At the PET-OMAD-S (machine-learned potential) level, In4Al3As4Sb3 (No. 160) shows a lowest optical phonon at the zone centre (negative if imaginary) of 23.83 cm⁻¹.